{"formula": "NiCp2 adsorbed on fluorinated α-Al2O3(0001), with 15.3 bridging F per nm²", "case": "molecular adsorption, coverage 0.73 nm⁻²", "xc": "r²SCAN+rVV10", "slab deformation energy [eV]": 0.00, "adsorbate strain energy (distortion/interaction analysis) [eV]": 0.00, "adsorbate-surface interaction energy E_int at the adsorbed geometry [eV]": -0.41, "nonlocal vdW term of the adsorption energy [eV]": -0.33}
{"formula": "gaseous GaMeF", "case": "name: fluoro(methyl)gallium", "xc": "ωB97X-D3(BJ)", "charge on the Ga atom from Hirshfeld population analysis (HPA) [e]": 0.43, "Hirshfeld (stockholder) charge of the coordinated methyl group [e]": -0.09, "charge on the F atom from Hirshfeld population analysis (HPA) [e]": -0.34, "unpaired spin population on gallium from Hirshfeld analysis": 0.70, "Hirshfeld spin population of the methyl group": 0.23, "unpaired spin population on fluorine from Hirshfeld analysis": 0.07}
{"formula": "the gas-phase dissociative ionization e⁻ + NbF4Cl → NbF3Cl + F⁺ + 2 e⁻", "xc": "B2GP-PLYP-D3(BJ)//ωB97X-D3(BJ)", "remark": "not checked against measurements", "thermochemical onset at 0 K [eV]": 22.50}
{"formula": "freestanding (001)-oriented HfO2 thin film 6 cation layers thick, cut from the ferroelectric orthorhombic Pca2_1 phase", "case": "polar axis c, 1×2 cell, with 2 × (OH⁻ added on the positive face and H⁺ added on the negative face), doped with 1 Al for Hf and 1 F for O per 52 Å² cell, dopants in the middle layers", "xc": "r²SCAN on r²SCAN+rVV10 geometries", "remark": "not checked against measurements", "solution energy (taking up corundum and HF and giving off monoclinic HfO2 and H2O) [eV per Al]": -0.051}
{"formula": "reaction Ta(NH3)Cp(CO)2* → Ta(NH3)Cp(CO)* + CO* on N-terminated ε-TaN(10-11)", "xc": "rev-vdW-DF2", "remark": "the barrier may be far too high, as the path may not begin at the reactant's lowest pose; an earlier saddle may be higher", "stretched Ta-O bond length in the TS geometry (bond breaking) [Å]": 2.57, "modulus of the imaginary harmonic frequency of the transition structure on a rigid slab [1/cm]": 76, "total net Bader charge of the adsorbed species in the TS geometry [e]": -1.27, "E_ZPE(TS) − E_ZPE(IS) [eV]": -0.10}
{"formula": "o-HfO2", "sg": "Pca21", "case": "vacancy-assisted diffusion of substitutional titanium on hafnium sites, path: the lowest for long-range travel along one line, charge -4", "xc": "r2SCAN", "remark": "a rival form or path lies close; it may have changed its form; not checked against measurements", "migration barrier Em (ε_biaxial = +2%, (001) plane) [eV]": 2.733}
{"formula": "the gas-phase dissociative ionization e⁻ + SiMe2(NEtMe) → SiMe(NEtMe) + CH3⁺ + 2 e⁻", "xc": "PBE0-D3(BJ)//ωB97X-D3(BJ)", "remark": "not checked against measurements", "thermochemical onset at 0 K [eV]": 12.16}
{"formula": "the reaction CHNH* → CNH* + H* on W(110)", "xc": "optB88-vdW//rev-vdW-DF2", "remark": "the same calculation in rev-vdW-DF2 missed its lab check", "reaction barrier measured from the adsorbed reactant [eV]": 1.18}
{"formula": "wurtzite-type GaN with strontium substituted on 8.33% and titanium on 8.33% of the cation sites", "case": "zero stress, one Ga40Sr4Ti4N48 special quasirandom structure (SQS)", "xc": "LDA", "remark": "not checked against measurements", "piezoelectric coupling coefficient kt^2 [%]": 2.2}
{"formula": "electron-attachment-induced cleavage of vapor-phase MnBr3 into neutral MnBr2 and the atomic bromine anion", "xc": "PBE0-D3(BJ)//ωB97X-D3(BJ)", "remark": "not checked against measurements", "thermochemical onset at 0 K [eV]": -2.00}
{"formula": "O atom occupying a grain-boundary interstice in hcp Ru, asymmetric 86° boundary, (8 -9 1 5)/(4 -3 -1 -15)", "case": "site no. 42 of 143 in order of increasing energy from a machine-learning potential, 0.97 solutes per nm²", "xc": "PBEsol + Landauer transport", "remark": "the same calculation in r2SCAN missed its lab check on pure metals' clean boundaries", "solute contribution to the specific grain boundary resistance [fΩ m²]": 0.029, "specific resistance [fΩ m²]": 0.845, "mean reflection coefficient for electrons arriving from the (8 -9 1 5) grain [%]": 55.1, "mean reflection coefficient for electrons arriving from the (4 -3 -1 -15) grain [%]": 60.9, "conductance per area from the Landauer formula [×10¹⁵ S/m²]": 0.6861}
{"formula": "the gas-phase reaction BCl3(NHMe2) → BCl3 + HNMe2", "xc": "PBE0-D3(BJ)", "B-N bond distance to the departing ligand in the reactant complex [Å]": 1.625, "total Wiberg-Mayer bond order to the leaving ligand": 0.71, "relaxed force constant of the breaking bond [N/m]": 208, "net Bader charge on the leaving group in the reactant [e]": 0.09, "ΔE_elec for dissociation into unrelaxed fragments [kJ/mol]": 269}
{"formula": "reaction Rh(acac)(CO)2(g) + 1/2 BH3(g) → Rh(s) + 1/2 BH2OC(CH3)(CHC(CH3)(O))(g) + 2 CHCOH(g) + 1/2 CO2(g)", "case": "acac: acetylacetonate", "xc": "optB88-vdW//rev-vdW-DF2", "remark": "this method missed its lab check, putting depositions too far uphill", "ZPE-uncorrected reaction energy (electronic energies only) [eV]": 4.19, "Gibbs reaction energy at 200 °C, all gases at 1 bar each [eV]": 2.92, "Gibbs reaction energy at 300 °C, all gases at 1 bar each [eV]": 2.68, "Gibbs reaction energy at 400 °C, all gases at 1 bar each [eV]": 2.44}
{"formula": "GaInO4Zn", "sg": "P2/m", "case": "Co_Ga defect, cation-ordered cell, M = 4 μB at charge 0, M = 3 μB at charge -1", "xc": "DD-r²SCAN", "acceptor level (-1/0) above Ev [eV]": 2.55, "acceptor level (-1/0) below Ec [eV]": 1.53}
{"formula": "GaN", "sg": "P63mc", "case": "Se solute atom at an N lattice site near the I1 SF on (0001), in the q = +1 charge state", "xc": "HSE06 on r²SCAN geometries", "remark": "not checked against measurements", "dopant segregation energy at the site closest to the fault plane, taken from the side of the polar fault with the lower dopant energy, negative values meaning segregation is favored [eV]": 0.004, "dopant segregation energy at the most favorable site near the fault, taken from the side of the polar fault with the lower dopant energy, negative values meaning segregation is favored [eV]": -0.037}
{"formula": "the third intermediate in the aqueous cleavage of the Si-N bond of Si(NH2)3-NHSi(OH)3 (a cluster model of silicon nitride) by F⁻", "case": "3 further explicit waters, etchant at 1 mol/L, associative path; at this point: adduct", "xc": "B3LYP-D4/C-PCM", "r(Si–N_leaving) [Å]": 1.855, "d(Si–F) of the new bond [Å]": 1.710, "angle between the newly bound group and the leaving group at the reaction center [°]": 90}
{"formula": "rhombohedral FOY", "case": "S_O defect, using elemental reference phases for the atomic chemical potentials", "xc": "HSE06", "remark": "not checked against measurements", "ΔHf (EF = E_VBM + Eg/2) [eV]": 4.49, "thermodynamically stable charge state at EF = E_VBM + Eg/2 [e]": 0.00, "energy of formation for net charge +2 with the electron chemical potential at the VBM [eV]": 0.46, "energy of formation for net charge 0 with the electron chemical potential at the VBM [eV]": 4.49, "energy of formation for net charge -1 with the electron chemical potential at the VBM [eV]": 10.54, "energy of formation for net charge -2 with the electron chemical potential at the VBM [eV]": 16.73}
{"formula": "Al(EtCp) adsorbed on Al/Ni-terminated NiAl(110)", "xc": "detailed balance with unit sticking on RPBE//rev-vdW-DF2", "remark": "the same calculation in rev-vdW-DF2 missed its lab check on binding energies", "log10 of the rate constant for desorption in s⁻¹ at 200 °C": 1.0, "log10 of the rate constant for desorption in s⁻¹ at 300 °C": 3.9, "log10 of the rate constant for desorption in s⁻¹ at 400 °C": 5.9}
{"formula": "gas-phase dissociative electron attachment e⁻ + Si2Me6 → SiMe2(SiMe3)⁻ + CH3", "xc": "r²SCAN-D4//ωB97X-D3(BJ)", "remark": "not checked against measurements", "thermochemical onset at 0 K [eV]": 2.46}
{"formula": "HfO2 with the monoclinic P21/c structure and 3.12% cationic substitution by Sn", "case": "zero stress, one Hf31SnO64 special quasirandom structure (SQS)", "xc": "r²SCAN+rVV10", "remark": "not checked against measurements", "shortest cell edge in the pseudocubic setting [Å]": 5.091, "bpc (apc ≤ bpc ≤ cpc) [Å]": 5.180, "longest pseudocubic lattice parameter [Å]": 5.264}
{"formula": "amorphous indium gallium zinc oxide with an atomic ratio of In:Ga:Zn = 3:2:1", "case": "Zn atom (bonded to 4 O at 1.89 to 2.05 Å) (the higher in coupling of 2 such), quenched structure 2, no defects", "xc": "LAK on r²SCAN geometries", "remark": "such values missed their lab check; a learned potential made the glass", "QCC C_Q for Zn-67 [MHz]": 21.5}
{"formula": "SiF3CH3* → CH3* + SiF3* step on ruthenium/silicon-terminated CsCl-type RuSi(110)", "xc": "harmonic transition-state theory on RPBE//rev-vdW-DF2", "remark": "DFT didn't follow the whole path", "log10 of the site-normalized backward rate constant in s⁻¹ at unit coverages, 300 °C": -1.5, "log10 of the reaction probability per incident gas molecule at 300 °C": -21.1}
{"formula": "atomic H adsorbed on GaAs(110), with one OH on each top Ga and one H on each top As", "case": "coverage 0.74 per nm²", "xc": "r²SCAN+rVV10", "remark": "the surface is metastable, as it has a lower form; at best metastable, as a reacted form is lower in r2SCAN+rVV10; a bond of the surface opens", "Bader net charge on the adsorbed molecule or its fragments [e]": -0.18, "vacuum energy level shift on adsorption [eV]": 0.01, "adsorbate magnetic moment, Hirshfeld spin analysis, magnitude [μ_B]": 0.01}
{"formula": "initially bare MgO(100), after adsorbing 5.7 HF per nm²", "case": "1.41 nm² cell", "xc": "r²SCAN+rVV10", "remark": "a rebuilt layer, which a real surface needn't reach", "mean QTAIM (Bader) atomic charge of added F bonded to 3 Mg [e]": -0.92, "average F–Mg distance for added F with 3 bonded Mg neighbours [Å]": 2.014}
{"formula": "an isolated pair of neutral As and Nb atoms", "case": "lowest electronic state found, relative to the separate atoms", "xc": "scalar-relativistic MP2", "remark": "not checked against measurements", "energy relative to the separated atoms at R = 0.4 Å [eV]": 3994.3, "energy relative to the separated atoms at R = 0.45 Å [eV]": 2875.6, "energy relative to the separated atoms at R = 0.5 Å [eV]": 2125.9, "energy relative to the separated atoms at R = 0.6 Å [eV]": 1121.9, "energy relative to the separated atoms at R = 0.7 Å [eV]": 634.6, "energy relative to the separated atoms at R = 0.8 Å [eV]": 385.2}
{"formula": "wurtzite-type AlN with zinc substituted on 8.33% and silicon on 8.33% of the cation sites", "case": "film orientation (0001), +3% biaxial strain, single quasi-random Al40Zn4Si4N48 supercell, lowest unconstrained path located for switching 48 formula units", "xc": "LDA", "remark": "not checked against measurements", "polarization switching barrier [meV per formula unit]": 76.6}
{"formula": "ZnI_ads → Zn_ads + I_ads on the (110) surface of molybdenum", "xc": "rev-vdW-DF2", "remark": "this method missed its lab check; a bond is so stretched that an adsorbate may be little more than its pieces; the path may rise further; the barrier may be far too high, as the path may not begin at the reactant's lowest pose; the path may not begin at the reactant's pose; only an estimate, as no saddle converged", "reaction barrier measured from the adsorbed reactant [eV]": 0.95}
{"formula": "amorphous Ga2O3 containing an H_i defect", "case": "180-atom supercell, sample 6", "xc": "HSE06 + transition-state theory with r²SCAN prefactors", "remark": "a learned potential made the glass; the activation energy is too high, to judge by measurements", "Arrhenius Ea of defect diffusivity D, charge +1, 100–400 °C [eV]": 1.58, "lg(D0 / cm² s⁻¹), charge state +1, Arrhenius fit over 100–400 °C": -1.9}
{"formula": "Al(111) (clean surface)", "case": "Si atom (bonded to 2 H and 2 Cl, and to Al of the surface) of intact adsorbed SiH2Cl2, at a coverage of 0.91/nm²", "xc": "RPBE ΔSCF on r²SCAN+rVV10 geometries", "remark": "not checked against measurements; partly dissociated, with a bond stretched by over 18%; at best metastable, as a reacted form is lower", "Si 2p3/2 core-level shift relative to Si bonded to 2 H and 2 Cl in gas-phase SiH2Cl2 after adding the work function of the adsorbate-free surface [eV]": -4.39}
{"formula": "gas-phase ion-pair formation e⁻ + Ag(CNMe) → Ag⁺ + CNMe⁻ (as loosely held pieces) + e⁻", "case": "CNMe: methyl isocyanide", "xc": "PBE0-D3(BJ)//ωB97X-D3(BJ)", "remark": "not checked against measurements", "thermochemical onset at 0 K [eV]": 8.26}
{"formula": "α-cristobalite SiO2(101) surface with 4.9 single silanol groups per nm²", "case": "N atom (in C12H29HfN3; bonded to 2 C and Hf; N-C 1.38 to 1.46 Å, N-Hf 2.10 Å) of the adsorbed product of the step O-Hf(NEt2)3* + H → O-Hf(NEt2)2(NEtCHMe)* + H2 (earlier: Hf(NEt2)4 binds at O-H and loses NEt2 as HNEt2), at a coverage of 0.61/nm²", "xc": "r²SCAN ΔSCF on r²SCAN+rVV10 geometries", "remark": "its lab check passed, but had no case like this; the product may have lower forms", "N 1s binding energy (referenced to the vacuum level of the adsorbate-free surface, calibrated to one measured line) [eV]": 403.28}
{"formula": "gas-phase dissociative ionization e⁻ + GeMe(CF3) → Ge(CF3)⁺ (rearranged) + CH3 + 2 e⁻", "xc": "B2GP-PLYP-D3(BJ)//ωB97X-D3(BJ)", "remark": "not checked against measurements", "thermochemical onset at 0 K [eV]": 10.01}